Simulation summary

Ag3(SeO4)F (P-43m, No. 215) by DFT (r2SCAN) (remark: signs depend on the cell's orientation) => ionic contribution to the clamped EO tensor element r41 -1.74 pm/V
strontium zinc oxide (SrZnO2) (P3_121, No. 152) by DFT (r2SCAN) (remark: signs depend on the cell's orientation) => ionic contribution to the clamped EO tensor element r11 -2.02 pm/V, ionic contribution to the clamped EO tensor element r41 0.65 pm/V
BeS (P63mc) by DFT (r2SCAN) (remark: signs depend on the cell's orientation) => ionic contribution to the clamped EO tensor element r33 0.85 pm/V, ionic contribution to the clamped EO tensor element r13 -0.40 pm/V, ionic contribution to the clamped EO tensor element r51 -0.40 pm/V
SrLa2F8 (Cm, No. 8) by DFT (r2SCAN) (remark: signs depend on the cell's orientation) => ionic contribution to the clamped EO tensor element r13 0.79 pm/V, ionic contribution to the clamped EO tensor element r11 -0.69 pm/V, ionic contribution to the clamped EO tensor element r33 0.37 pm/V, ionic contribution to the clamped EO tensor element r21 -0.22 pm/V, ionic contribution to the clamped EO tensor element r53 0.14 pm/V, ionic contribution to the clamped EO tensor element r42 -0.11 pm/V
Sr2MgAs2 (Cmc2_1, No. 36) by r2SCAN and r2SCAN+rVV10 (remark: signs depend on the cell's orientation) => ionic contribution to the clamped EO tensor element r23 1.00 pm/V, ionic contribution to the clamped EO tensor element r42 0.67 pm/V, ionic contribution to the clamped EO tensor element r33 -1.21 pm/V, ionic contribution to the clamped EO tensor element r13 0.56 pm/V, ionic contribution to the clamped EO tensor element r51 0.08 pm/V
Zn4O3S (I-42m) by DFT (r2SCAN) (remark: signs depend on the cell's orientation) => ionic contribution to the clamped EO tensor element r63 -0.22 pm/V, ionic contribution to the clamped EO tensor element r41 -0.27 pm/V
Ag2ZnSiO4 (Pc) by DFT (r2SCAN) (remark: signs depend on the cell's orientation) => ionic contribution to the clamped EO tensor element r11 0.47 pm/V, ionic contribution to the clamped EO tensor element r31 -1.02 pm/V, ionic contribution to the clamped EO tensor element r53 -0.31 pm/V, ionic contribution to the clamped EO tensor element r33 -0.12 pm/V, ionic contribution to the clamped EO tensor element r23 -0.14 pm/V, ionic contribution to the clamped EO tensor element r13 -0.11 pm/V
Cu2CdSiSe2S2 (C2, No. 5) by DFT (r2SCAN) (remark: signs depend on the cell's orientation) => ionic contribution to the clamped EO tensor element r32 0.83 pm/V, ionic contribution to the clamped EO tensor element r43 0.57 pm/V, ionic contribution to the clamped EO tensor element r12 -0.66 pm/V, ionic contribution to the clamped EO tensor element r63 0.59 pm/V, ionic contribution to the clamped EO tensor element r52 0.54 pm/V, ionic contribution to the clamped EO tensor element r61 -0.44 pm/V
ZnHfN2 (P3m1, No. 156) by DFT (r2SCAN) (remark: signs depend on the cell's orientation) => ionic contribution to the clamped EO tensor element r22 1.56 pm/V, ionic contribution to the clamped EO tensor element r51 2.07 pm/V, ionic contribution to the clamped EO tensor element r33 1.26 pm/V, ionic contribution to the clamped EO tensor element r13 -0.15 pm/V
Ba4CaCu2O6(CO3) (Amm2, No. 38) by DFT (r2SCAN) (remark: Its Cu is formally divalent, but has no moment here. Opposed spins weren't tried, and may lie lower and have a far wider gap, so this state and its values may be false; signs depend on the cell's orientation) => ionic contribution to the clamped EO tensor element r13 -0.52 pm/V, ionic contribution to the clamped EO tensor element r51 -0.58 pm/V, ionic contribution to the clamped EO tensor element r33 -1.21 pm/V, ionic contribution to the clamped EO tensor element r42 0.34 pm/V, ionic contribution to the clamped EO tensor element r23 0.23 pm/V
NbOF3 (P212121) by DFT (r2SCAN) (remark: signs depend on the cell's orientation) => ionic contribution to the clamped EO tensor element r63 2.47 pm/V, ionic contribution to the clamped EO tensor element r52 1.34 pm/V, ionic contribution to the clamped EO tensor element r41 1.06 pm/V
Ge2OF4 (Cc) by r2SCAN and r2SCAN+rVV10 (remark: signs depend on the cell's orientation) => ionic contribution to the clamped EO tensor element r33 5.75 pm/V, ionic contribution to the clamped EO tensor element r11 5.13 pm/V, ionic contribution to the clamped EO tensor element r62 2.88 pm/V, ionic contribution to the clamped EO tensor element r53 2.90 pm/V, ionic contribution to the clamped EO tensor element r13 -3.54 pm/V, ionic contribution to the clamped EO tensor element r42 2.61 pm/V